Calculated properties

According to DFT (r2SCAN), CuAg4In [P4/mmm, #123] has a g(EF) of 0.29 per eV per atom.